Rb₃Ni₃In₅ (P6̄m2, no. 187) / r²SCAN+rVV10 / magnetic moment per atom 0.0 μ_B/atom
CaB2O4 (P63), (0001) surface / r²SCAN / surface formation energy 1.2 J/m²
ordered Ge₀.₅Si₀.₅ (R3̄m, no. 166) / r²SCAN / V/N 21 Å³/atom
NaCl-type tin selenide / HSE (remark: without spin-orbit coupling) / calculated electronic band gap 0.0 eV; vs measured: SnSe (orthorhombic distorted rocksalt): band gap 0.9 eV
copper(II) perrhenate (CuRe₂O₈) (P1̄, no. 2) / r²SCAN+U+rVV10 / bulk modulus B 22 GPa
LiGaZrSn₂Ta₂O₁₃ (C222₁, no. 20) / HSE / formation energy from the elements -2.5 eV atom⁻¹
Zn₁₄InGa₃O₂₀ (P2₁/m, no. 11) / r²SCAN / magnetic moment per atom 0.0 μ_B/atom
Ag₂HgGeS₄ (I4̄2m, no. 121) / HSE / calculated electronic band gap 1.2 eV
Ca₄Ni₃O₁₀ (P2₁/c, no. 14) / r²SCAN / D_calc 4.38 g/cm^3 / energy relative to competing phases 28 meV per atom / cohesion energy 5.03 eV atom⁻¹
SrMgCdP₂ (P2₁/c, no. 14), (102) surface plane / r²SCAN / ionization potential 3.9 eV
Mn₃FeCo₄Sb₂ (I4/mmm, no. 139), (001) surface plane / r²SCAN / hydrogen adsorption energy calculated with the r²SCAN functional 0.44 eV / r2SCAN-calculated adsorption energy E_ads for CO -0.68 eV / r2SCAN adsorption energy of H relative to that of CO 1.12 eV
MgNi₂O₃(O₂) (Cmcm, no. 63), (010) surface plane / r²SCAN / surface formation energy 0.4 J/m²
LiGdHg₇Cd₇Te₈Se₈ (P1, no. 1) / HSEsol / calculated electronic band gap 0.7 eV
Co₄B₆O₁₃ (I4̄3m, no. 217) / r²SCAN+U / D_calc 4.02 g/cm^3 / energy relative to competing phases -37 meV per atom
δ′-dititanium nitride, (100) surface plane / GGA-PBEsol / surface formation energy 2.1 J/m²
MnIn22SiAs8Se24 (Cm) / r²SCAN+rVV10 / G-modulus 17 GPa / elastic modulus 43 GPa
Ba4SiTe2 (I-42d), neutral Te vacancy, Te-rich / r²SCAN / ΔE_f 4.5 eV
Ge5O(AsO4)6 (R-3) / G0W0 with spin-orbit coupling / calculated electronic band gap 6.1 eV
LaAlN₂ (P3₁21, no. 152), (022̄1) surface plane / r²SCAN+rVV10 (remark: may be polar) / surface formation energy 2.0 J/m²
Hf₄NbC₄N (C2/m, no. 12) / r²SCAN / bulk modulus B 266 GPa
Zn₄Sb₂Te₃ (P4̄m2, no. 115) / r²SCAN+rVV10 / D_calc 5.50 g/cm^3 / energy relative to competing phases 45 meV per atom / cohesion energy 2.53 eV atom⁻¹
Ba7CuFe8As16O44 (Pm) / r²SCAN+U (remark: the magnetic order is undecided) / maximum local magnetic moment 3.73 μ_B / μ_0M_s 0.01 T / energy by which FM order is favored over the best competing order -157 meV per magnetic atom
NaHf₄C₁₈S₈ (P3m1, no. 156) / r²SCAN+rVV10 / calculated electronic band gap 0.0 eV
Sc3MoO7 (C2221) / r²SCAN+U (remark: the magnetic order is undecided) / maximum local magnetic moment 0.51 μ_B / μ_0M_s 0.09 T / energy by which FM order is favored over the best competing order 0.0 meV per magnetic atom